Calculated properties

1. amorphous In-Zn oxide (In:Zn = 1:3), Zn atom (bonded to 5 O; to 4 O without the defect; 3.34 Å from the defect) at an O vacancy (charge +2; the missing O was bonded to 2 In and 2 Zn; nearest metals In at 2.1 Å, Zn at 2.6 Å, Zn at 2.6 Å, In at 2.7 Å and Zn at 3.2 Å): r2SCAN (remark: not checked against measurements; a learned potential made the glass; includes a lasting rearrangement of the glass; without the cell's charged background, about 0.2 eV higher per unit of positive charge; with the core hole its sign may differ) initial-state Zn 1s core-level binding energy shift relative to the Zn average in the defect-free film 0.44 eV, ΔEB(Zn 1s, initial state) with respect to the same site in the defect-free cell -0.15 eV
2. m-HfO2, P substitutional on O (P_O), on the O site with 3 Hf neighbours at a mean 2.08 Å, net spin 0 μB at charge +5 and 1 μB at charge +4, in a metastable form at charge +4: DD-r2SCAN (remark: it has rearranged away from the named sites; one charge is never the lowest (negative U); such barriers missed their lab check, and real ones can be far lower) classical barrier for electron capture at charge state +5 (configuration-coordinate diagram) 1.64 eV, ΔEb for e⁻ capture (Marcus), initial charge state +5 0.15 eV
3. single Ru adatom at a B step (with a triangular microfacet) of Ru(0001), with In in every third edge site: r2SCAN+rVV10 (remark: this method missed its lab check on metal adatoms; the adatom is metastable, as it's lower once it enters or rearranges the surface; the program warned about an electronic state; functionals disagree on its spin; the slab's magnetism may be an artefact; the added element's arrangement is assumed) step-foot adsorption energy, E_ads = E(slab+atom) − E(slab) − E(atom) -5.801 eV
4. gas-phase reaction NiHBr → Ni + HBr: ωB97M(2)//PBE0-D3(BJ) (remark: not checked against measurements; a ground state's spin is unsure; the program warned about an electronic state) enthalpy of reaction at 298 K 198.9 kJ mol⁻¹
5. HF-assisted hydrolysis of the Si–Ge bond in the SiGe cluster model Si(GeH3)(OH)2-GeH3 in aqueous solution, 3 further explicit waters, etchant at 1 mol/L, direct path with no adduct: ωB97M-V/SMD//B3LYP-D4 (remark: this method missed its lab check) free energy of the pre-reaction complex with respect to the isolated reactants at 25 °C 22.4 kJ mol⁻¹, Gibbs free energy of the first transition state (Si–O formation, Si–Ge cleavage and H transfer) relative to the separated reactants at 25 °C 85.8 kJ mol⁻¹, intermediate free energy referenced to the free reactants (bond broken, entering group bonded to the centre, 25 °C) 71.1 kJ mol⁻¹, Gibbs energy ΔG of the post-reactive complex relative to the reactants at infinite separation (25 °C) -71.3 kJ mol⁻¹
6. amorphous InGaZnO4 of low density (5.24 g/cm³), O atom (bonded to 3 In; 3.18 Å from the defect) at interstitial H (charge -1; as a hydroxyl; nearest metals Zn at 2.5 Å, In at 2.7 Å, In at 2.7 Å, Zn at 3.1 Å and In at 3.3 Å): r2SCAN (remark: not checked against measurements; a learned potential made the glass; it may ionize in a larger cell; metals trap two of the electrons, and in HSE06 such forms are almost never as stable as charge +1; includes a lasting rearrangement of the glass; without the cell's charged background, about 0.2 eV higher per unit of positive charge; with the core hole its sign may differ) initial-state O 1s core-level binding energy shift relative to the O average in the defect-free film -0.84 eV, ΔEB(O 1s, initial state) with respect to the same site in the defect-free cell -0.70 eV
7. gas-phase reaction SbH3 → SbH2 + H: a collision-limit estimate on ωB97M(2)//PBE0-D3(BJ) (remark: not checked against measurements) maximum possible log10 k∞ at 200 °C, k∞ in s⁻¹ -14.0, maximum possible log10 k∞ at 300 °C, k∞ in s⁻¹ -8.6, maximum possible log10 k∞ at 400 °C, k∞ in s⁻¹ -4.9
8. amorphous In-Ga-O with In:Ga = 1:5, O atom (bonded to 1 In and 2 Ga at 1.85 to 2.13 Å) (the 2nd highest in coupling of 3 such), defect-free, quenched sample 2: LAK on r2SCAN geometries (remark: such values missed their lab check; a learned potential made the glass) ¹⁷O quadrupolar coupling constant C_Q 5.44 MHz
9. an O vacancy near the interface of amorphous HfO2 on amorphous In3GaZn2O8, 2.8 Å into the amorphous In3GaZn2O8 from interface 2, at a site bonded to 3 In + 1 Zn: HSE06 (remark: one site in one model; one charge is only metastable; the glass itself may hold the carrier; a lower structure may be missing; this method missed its lab check) (+2/+1) charge transition level above the VBM of amorphous In3GaZn2O8 2.30 eV, (+2/+1) charge transition level below the CBM of amorphous In3GaZn2O8 -0.04 eV, (+2/+1) charge transition level above the VBM of amorphous HfO2 2.38 eV, (+2/+1) charge transition level below the CBM of amorphous HfO2 3.18 eV
10. the gas-phase oxidative addition Rh(C2H4)Cp + H2 → RhH2(C2H4)Cp: ωB97X-D3(BJ) Hirshfeld atomic charge on rhodium in reactant 1 0.31 e, reacting H–H bond distance in reactant 2 0.76 Å, Mayer bond order of the reacting H–H bond in the second reactant 1.00
11. CaF2-type CoSi2, vanadium substitutional on Co: r2SCAN (remark: not checked against measurements) lowest eigenvalue of the elastic dipole tensor (positive for lattice expansion) -0.4 eV, intermediate eigenvalue of the elastic dipole tensor (positive for lattice expansion) 13.7 eV, largest principal value of the elastic dipole tensor (positive for lattice expansion) 13.7 eV
12. surface reaction PF3* → PF2* + F* on the Si-terminated PtSi(011) surface (axes b < a < c): harmonic transition-state theory on r2SCAN+rVV10//rev-vdW-DF2 (remark: the same calculation in rev-vdW-DF2 missed its lab check on barriers) log10 kf(200 °C) in s⁻¹ 4.4, log10 kf(300 °C) in s⁻¹ 6.0, log10 kf(400 °C) in s⁻¹ 7.2, log₁₀(k_−1/s⁻¹), reverse step, per site with θ = 1 for each reacting adsorbate, T = 300 °C -7.2, base-10 logarithm of the reactive sticking coefficient at 300 °C -5.0
13. single W adatom on Cu(100) with 0.25 ML Sn substituted into the top layer: RPBE (remark: the same calculation in r2SCAN+rVV10 missed its lab check on metal adatoms; the adatom is metastable, as it's lower once it enters or rearranges the surface; the added element's arrangement is assumed) ΔE_ads from the free atom (negative = exothermic) -2.670 eV
14. charge-compensated La/Ga co-doped polar orthorhombic ZrO2 (Pca2_1) with La on 6.25% and Ga on 6.25% of cation sites and vacancies on 3.12% of O sites, stress-free, one quasi-random Zr28La2Ga2O62 cell: r2SCAN (remark: not checked against measurements; the polar phase is strongly distorted) cell length a 5.298 Å, b 5.105 Å, unit-cell edge c 5.137 Å
15. an O vacancy near the interface of amorphous Al2O3 on amorphous InGaZn4O7, 2.2 Å into the amorphous InGaZn4O7 from interface 1, at a site bonded to 4 Zn: HSE06 (remark: one site in one model) net spin polarization N↑ − N↓ in charge state +1 1 μB, minimum Zn–Zn distance across the vacancy (q = +1) 2.87 Å, largest atomic Hirshfeld spin population, on Zn, charge state +1 0.21 μB
16. Cl-covered α-cristobalite SiO2(101) (Cl coverage 4.9 nm⁻²), inhibitor layer of aniline (bound by aniline + Cl* → C6H6N* + HCl), 1.63 nm² cell: r2SCAN+rVV10 (remark: this method missed its lab check on layers' densities and losses; this layer may not form) incremental reaction energy per molecule from 0 to 0.6 molecules per nm² 0.10 eV, incremental reaction energy per molecule from 0.6 to 1.2 molecules per nm² 0.02 eV, incremental reaction energy per molecule from 1.2 to 1.8 molecules per nm² -0.06 eV, incremental reaction energy per molecule from 1.8 to 2.5 molecules per nm² -0.04 eV, incremental reaction energy per molecule from 2.5 to 3.1 molecules per nm² 0.09 eV, incremental reaction energy per molecule from 3.1 to 3.7 molecules per nm² -0.15 eV
17. corundum (Al2O3), migration of the F interstitial, path: the lowest for long-range travel within one plane, charge +1: r2SCAN (remark: a rival form or path lies close; not checked against measurements) ΔVm (> 0 if the migration barrier rises under compression) -1.2 Å³, strain derivative of the migration barrier for biaxial strain in the (001) plane (tensile positive) 48 meV/%, lowest (signed) strain coefficient of the migration energy among orientations, under uniaxial tension along [100] -38 meV/%, highest change in migration barrier per unit tensile strain over all orientations, uniaxial stress along [100] 58 meV/%
18. gaseous CF3CH2CH3, name: 1,1,1-trifluoropropane: r2SCAN-D4//ωB97X-D3(BJ) (remark: this method's mean absolute error is over its lab check's limit) vertical ionization potential 12.19 eV
19. zincite (ZnO), K on Zn's site, in its lowest form at each charge: HSE06 (remark: not checked against measurements) min eig(Pij), elastic dipole tensor, q = -1, EF − E_VBM = 0 (positive for expansion) 10.9 eV, middle eigenvalue of the elastic dipole tensor, charge state -1, EF at the valence band maximum (positive for lattice expansion) 11.3 eV, P1 in the -1 charge state for EF = Ev (elastic dipole principal values ordered P1 ≥ P2 ≥ P3, positive for dilatation of the crystal) 11.3 eV
20. 4H-SiC [P63mc], Pd substitutional on Si (Pd_Si), 4H polytype, hexagonal (h) Si site, charge -1, 3 unpaired electrons, no free-carrier scattering, 1e20 defects/cm³, averaged over directions: PBEsol (partly with r2SCAN force constants) + T-matrix and Boltzmann transport (remark: the same calculation in r2SCAN missed its lab check on dopants that give free carriers; the defect's scattering is probably a little low; leaves out scattering by the defect's spin or reorientation; from a small supercell, whose images affect the defect strongly) phonon heat conductivity at a temperature of 200 K 229 W/m-K, phonon heat conductivity at a temperature of 400 K 117 W/m-K, phonon heat conductivity at a temperature of 600 K 82.8 W/m-K
21. gaseous SiH3Et: PBE0-D3(BJ) central-atom-to-ligand Si-H distance 1.488 Å, central-atom-to-ligand Si-C distance 1.876 Å, IAO atomic charge at the Si center 0.64 e, atoms-in-molecules (AIM) charge of the central Si atom 2.71 e
22. gas-phase reaction tmeda → 2 CH3N(CH2)CH3, tmeda: tetramethylethylenediamine: a collision-limit estimate on ωB97M-V//PBE0-D3(BJ) with Lindemann falloff (remark: not checked against measurements) lg(k_upper / s⁻¹) at 300 °C, 100 Pa of N2 -5.9
23. HfO2:(Al,Ta) in the polar Pca2₁ phase, on 6.25% and 6.25% of cation sites respectively, stress-free, one quasi-random Hf28Al2Ta2O64 cell: r2SCAN+rVV10 (remark: not checked against measurements) B_VRH 208 GPa, isotropic aggregate shear modulus, (GV + GR)/2 112 GPa
24. AlN(0001) with every outermost Al atom capped, 75% by NH2 and 25% by NH3, reaction Ru(tmm)(CO)3 → Ru(tmm)(CO)2* + CO (Ru(tmm)(CO)3 = tricarbonyl(trimethylenemethane)ruthenium), 1.00 nm² cell: HSE06-D3(BJ)//r2SCAN+rVV10 (remark: not checked against measurements; the polar slab has an unscreened field) ΔE, separated reactants → adsorbed products 0.50 eV, overall energy change of reaction from isolated reactants to isolated products 0.68 eV, desorption energy E_des of the gas-phase product 0.19 eV